compound, space group, method, result
rubidium protactinium neptunium oxide Rb2PaNp3O12, "P-1, no. 2", r²SCAN+U, 4p orbital population per Rb atom (occupied states) 6.0; centre of gravity of the occupied Rb 4p states with respect to the top of the valence band -10.23 eV; 6d orbital population per Pa atom (occupied states) 1.5; centre of gravity of the occupied Pa 6d states with respect to the top of the valence band -3.59 eV; 5f orbital population per Pa atom (occupied states) 1.5; centre of gravity of the occupied Pa 5f states with respect to the top of the valence band -2.27 eV
LaGaGe, Cc, DFT-r2SCAN, 5d orbital population per La atom (occupied states) 2.2; centroid of the occupied La 5d PDOS (EF = 0) -2.30 eV; 4f orbital population per La atom (occupied states) 0.1; centroid of the occupied La 4f PDOS (EF = 0) -1.79 eV; 4s orbital population per Ga atom (occupied states) 1.0; centroid of the occupied Ga 4s PDOS (EF = 0) -7.15 eV
BaY2MgO5, Immm, DFT-r2SCAN, 5p orbital population per Ba atom (occupied states) 5.9; centre of gravity of the occupied Ba 5p states with respect to the top of the valence band -11.02 eV; 4d orbital population per Y atom (occupied states) 1.3; centre of gravity of the occupied Y 4d states with respect to the top of the valence band -2.09 eV; 2p orbital population per O atom (occupied states) 5.2; centre of gravity of the occupied O 2p states with respect to the top of the valence band -1.49 eV
MoSe4At, P-1, r²SCAN+rVV10, 4d orbital population per Mo atom (occupied states) 5.1; centre of gravity of the occupied Mo 4d states with respect to the top of the valence band -2.89 eV; 4p orbital population per Se atom (occupied states) 4.1; centre of gravity of the occupied Se 4p states with respect to the top of the valence band -3.33 eV; 6p orbital population per At atom (occupied states) 5.2; centre of gravity of the occupied At 6p states with respect to the top of the valence band -1.12 eV
La2TaIr4Ge3, P-4m2, DFT-r2SCAN, 5d orbital population per Ir atom (occupied states) 8.0; centroid of the occupied Ir 5d PDOS (EF = 0) -3.20 eV; 4s orbital population per Ge atom (occupied states) 1.4; centroid of the occupied Ge 4s PDOS (EF = 0) -9.60 eV; 4p orbital population per Ge atom (occupied states) 2.9; centroid of the occupied Ge 4p PDOS (EF = 0) -3.99 eV
Sr-La-Pt compound Sr3LaPt2, "C2/m, no. 12", DFT-r2SCAN, 5d orbital population per La atom (occupied states) 2.3; centroid of the occupied La 5d PDOS (EF = 0) -2.40 eV; 4f orbital population per La atom (occupied states) 0.2; centroid of the occupied La 4f PDOS (EF = 0) -3.02 eV; 5d orbital population per Pt atom (occupied states) 9.3; centroid of the occupied Pt 5d PDOS (EF = 0) -3.24 eV
La-Pd-Pt-Ga compound LaPdPt2Ga2, "P-3m1, no. 164", DFT-r2SCAN, 5d orbital population per La atom (occupied states) 2.0; centroid of the occupied La 5d PDOS (EF = 0) -2.73 eV; 4f orbital population per La atom (occupied states) 0.2; centroid of the occupied La 4f PDOS (EF = 0) -1.98 eV; 4d orbital population per Pd atom (occupied states) 9.3; centroid of the occupied Pd 4d PDOS (EF = 0) -3.16 eV
strontium nickel palladium germanide Sr2NiPd3Ge4, "P-4m2, no. 115", DFT-r2SCAN, 3d orbital population per Ni atom (occupied states) 8.9; centroid of the occupied Ni 3d PDOS (EF = 0) -1.75 eV; 4d orbital population per Pd atom (occupied states) 9.3; centroid of the occupied Pd 4d PDOS (EF = 0) -3.61 eV; 4s orbital population per Ge atom (occupied states) 1.6; centroid of the occupied Ge 4s PDOS (EF = 0) -8.67 eV